Simulation summary

bare NiAl(110) surface, ordered monolayer of the carboxylic acid C7H5F9O2 (R-COOH → RCOO* + ½ H2, R = 1H,1H,2H,2H-perfluorohexyl), Γ = 3.46 molecules nm⁻², 2/cell by optB88-vdW on rev-vdW-DF2 geometries (remark: this kind of calculation missed its lab check; such changes were mostly too negative; noisy by about 0.05 eV) → change in work function on coating -0.15 eV
CH3OH* → CH2OH* + H* on Ir(111) at a MeCp precoverage of 1.9 nm⁻², simulation cell of 1.61 nm² in the surface plane by optB88-vdW//rev-vdW-DF2 (remark: not checked against measurements) → reaction energy (each species adsorbed separately) -0.04 eV
(0001) surface of LaF3, ligand transfer F* + SiCl3(CH3) → Cl* + SiFCl2(CH3), which hands Cl to a top La atom (originally bonded to 9 F), lateral cell area of 1.33 nm² by HSE06-D3(BJ)//r2SCAN+rVV10 (remark: not checked against measurements; other bonds change too) → adsorption energy before reaction (negative if bound) -0.74 eV, reaction energy (from the separated reactants to the separated products) -0.66 eV, reaction energy (from the separated reactants to the adsorbed products, before desorption) -1.43 eV, desorption energy of the gaseous product 0.77 eV
cleavage of one I atom from adsorbed CH3I to form CH3* and I* on the Sc/Si termination of ScSi(010) (axes chosen so that c < a < b) by rev-vdW-DF2 → C-I distance in the transition state (breaking bond) 2.49 Å, magnitude of the transition state's imaginary frequency (rigid slab) 96 cm-1, net Bader charge on the adsorbate in the transition state -0.54 e, zero-point correction to the forward barrier -0.06 eV
alpha-quartz GeO2 [P3_121], Al-Hf pair (Al(Ge)–Hf(Ge)), charge 0, spin 1/2, about C1 symmetry, nucleus: O with 1 Ge at 1.74 Å and 1 Al at 1.75 Å, 2.46 Å from the atom with the most spin by r2SCAN on HSE06 geometries (remark: HSE06, which gave the structure, may spread the hole too far) → net spin on the atom (in its Voronoi cell) 0.286 electrons
bare Si(100), with buckled dimers (p(2×2)), one impact of a neutral 50 eV Ar atom, incident along the normal, on a line that passes 1.31 Å from Si 0.7 Å below the top and 0.90 Å from Si 1.4 Å below the top, slab at 0 K by r2SCAN molecular dynamics (remark: one trajectory, not a mean) → closest approach of the projectile to any Si atom 1.46 Å, greatest recoil energy of any of the slab's Si atoms 26.29 eV
amine-functionalized monoclinic HfO2(001) bearing 3.8 bridging NH2 and 3.8 bridging OH groups per square nanometer, O atom (bonded to H and C, and to Hf of the surface; accepting an H bond from N, donating an H bond to O) of intact adsorbed iPrOH, coverage 0.95 × 10¹⁴ cm⁻² by PBEsol ΔSCF on r2SCAN+rVV10 geometries (remark: not checked against measurements; the surface is metastable, as it has a lower form) → core-level O 1s binding-energy shift (relative to O bonded to H and C in gaseous iPrOH) -0.87 eV
AlH(CH3)2(ad) → Al(CH3)2(ad) + H(ad) on Al/Ir-terminated IrAl(110) precovered with 9.8 × 10¹⁴ F atoms/cm², simulation cell of 1.02 nm² in the surface plane by rev-vdW-DF2 (remark: this method puts whole depositions too far uphill; the surface itself rearranges; the layer rearranges into a higher form than its reference, and a lower one may exist; an adsorbed state may be short-lived; it may split as it lands; the layer has a lower arrangement that the search missed; the search may have missed a lower arrangement of the layer; may include a further rebuilding of the surface) → reaction energy (each species adsorbed separately) 0.00 eV